compound & symmetry & system & functional & remark & result & experimental value \\
\hline
Zn$_{2}$GeSiP$_{4}$ & I$\bar{4}$ & - & DFT-HSE06 & - & calculated minimum vertical gap between the valence and conduction bands 2.09 eV; calculated SOC-corrected band gap 1.93 eV; density ρ 3.76 g/cm3; energy above the convex hull of competing phases 0 meV per atom & - \\
RuBi$_{2}$Ba$_{3}$O$_{9}$ & P$\bar{1}$ & bands: r2scan, kelvin: 600 & r²SCAN+DMFT on the frontier bands at 600 K & - & single-axis instantaneous local moment (frontier-band DMFT) 2.99 Bohr magnetons & - \\
ReHfSi & P$\bar{6}$2m & - & DFT-r2SCAN & - & elastic shear modulus 148 GPa; tensile modulus 366 GPa & - \\
Ti$_{3}$AlRbO$_{8}$(100) & Cm & - & DFT-r2SCAN & - & surface energy σ 0.60 J m-2 & - \\
AuRu$_{16}$Si$_{15}$ & Fm$\bar{3}$m & - & DFT-r2SCAN & - & magnetic moment 0.00 μ_B/atom & - \\
Sn$_{2}$Sc$_{6}$O & Fm$\bar{3}$m & - & r²SCAN+rVV10 & - & cell volume per atom 19.8 A^3/atom & - \\
Fe2Si3 & P-3m1 & dilute Sn solute & DFT-r2SCAN & - & ΔH$_{sol}$(Sn) 1.58 eV; Sn solution enthalpy at saturation 1.58 eV; misfit volume of Sn 13.1 Å3 & - \\
Sr2W2N5 & C2/m & - & DFT-r2SCAN & - & magnetic moment 0.00 μ_B/atom & - \\
CuAgSe$_{2}$ & P4$_{2}$/ncm & - & DFT-r2SCAN & - & density ρ 5.26 g/cm3; energy above the convex hull of competing phases 118 meV per atom; cohesive energy (E$_{coh}$) 3.00 eV atom⁻¹ & - \\
GaAl3P4 & P-43m & Co on Al's site & the study of a defect in HSE06 (with r²SCAN's lattice and size correction) & - & acceptor transition level of the defect above the valence band maximum (HSE06) 0.41 eV; deepest defect level from the nearest band edge (HSE06) 0.41 eV & - \\
Sn$_{3}$Ti$_{2}$O$_{10}$ & Cmm2 & Ga substituting for Sn & r²SCAN, against HSE06's band edges & - & deepest defect transition level, from the nearer of the VBM and CBM 0.46 eV; acceptor ionization energy ΔE$_{A}$ from the valence band edge 0.46 eV & - \\
calcium pyroniobate & Fd$\bar{3}$m & - & r²SCAN+rVV10 & - & density ρ 4.45 g/cm3; energy above the convex hull of competing phases 41 meV per atom; cohesive energy (E$_{coh}$) 6.65 eV atom⁻¹ & Ca2Nb2O7 (P21): density 4.39 g/cm³ \\
Zn7Ni8CrO16 & C2/m & - & r²SCAN+U & - & elastic shear modulus 84 GPa; tensile modulus 220 GPa & - \\
MgSnBi2 & I-42d & (112) surface & r²SCAN+rVV10 & - & surface energy σ 0.53 J m-2 & - \\
As2SO6 & P21212 & - & r²SCAN+rVV10 & - & elastic shear modulus 14 GPa; tensile modulus 36 GPa & - \\
BeCN$_{2}$ & I$\bar{4}$m2 & - & DFT-HSE06 & - & calculated VBM–CBM gap 5.01 eV & - \\
V$_{3}$Ba$_{2}$O$_{9}$(21$\bar{1}$) & P2$_{1}$ & - & DFT-r2SCAN & may be polar & surface energy σ 0.64 J m-2 & - \\
TaCuO$_{3}$ & C2/m & - & a search for surface states (r²SCAN) & may differ on a face or cut of like energy & calculated extent of unoccupied surface states into the band gap 0.00 eV; calculated extent of occupied surface states into the band gap 0.89 eV; calculated portion of the bandgap spanned by surface states 0.89 eV & - \\
MgPt7 & Fm-3m & - & DFT-r2SCAN & - & cell volume per atom 15.2 A^3/atom & - \\
ThWSi2 & Pnma & (011) surface & DFT (LDA) & - & surface energy σ 1.95 J m-2 & - \\
Ag40ScSb7S32 & Cm & - & r²SCANh & - & magnetic moment 0.00 μ_B/atom & - \\
ordered W$_{0.25}$Mo$_{0.75}$ & Fm$\bar{3}$m & isolated Cu impurity & DFT-r2SCAN & - & ΔH$_{sol}$(Cu) 1.15 eV; Cu solution enthalpy at saturation 1.15 eV; misfit volume of Cu -3.4 Å3; E$_{bind}$(Cu–vac) 0.18 eV & - \\
TaY$_{6}$O$_{12}$ & R$\bar{3}$ & - & DFT-r2SCAN & - & maximum local magnetic moment 0.16 Bohr magnetons; magnetisation μ$_{0M}$ 0.05 T; absolute value of the spin polarization at E$_{F}$ 100 %; energy gain of the FM state over the most stable alternative spin configuration 15 meV per magnetic atom & - \\
La$_{2}$CaC & P$\bar{3}$m1 & - & DFT-r2SCAN & - & surface formation energy of the most favourable termination of the easiest face at the C-rich extreme 0.48 J m-2 & - \\
vanadium pentoxide & Pnma & Ti substituting for vanadium & the study of a defect (r²SCAN+rVV10, against HSE06's band edges) & - & formation energy of the defect with the Fermi level at mid-gap, under growth conditions that favour it 1.76 eV & - \\
Ba4Fe4O11 & Amm2 & - & DFT-r2SCAN & - & cell volume per atom 14.4 A^3/atom & - \\
Ga$_{6}$Y$_{2}$Ca & P6/mmm & - & DFT-r2SCAN & - & E$_{f}$ -0.70 eV atom⁻¹ & - \\
ecandrewsite (zinc metatitanate) & - & (0001) surface plane & DFT-r2SCAN & - & adsorption energy of H$_{2}$O at a cation site -0.82 eV; adsorption energy of NH$_{3}$ at a cation site -1.09 eV; E$_{ads}$(H$_{2}$O) − E$_{ads}$(NH$_{3}$) on a metal or metalloid ion 0.27 eV & - \\
Sr16Co7CrNb8O48 & C2/m & - & r²SCAN+U & - & maximum local magnetic moment 2.34 Bohr magnetons; magnetisation μ$_{0M}$ 0.04 T; energy gain of the FM state over the most stable alternative spin configuration 2 meV per magnetic atom & - \\
CuGaS$_{2}$O$_{8}$ & C2/m & - & DFT-HSE06 & - & cell volume per atom 13.6 A^3/atom & - \\
perovskite CrCaO$_{3}$ & - & - & r²SCAN+U & - & bulk elastic modulus 194 GPa & bulk modulus 189 GPa (perovskite, 298 K, high-pressure x-ray diffraction) \\
CsSi2BO6 & I41/acd & - & DFT-r2SCAN & - & bulk elastic modulus 94 GPa & - \\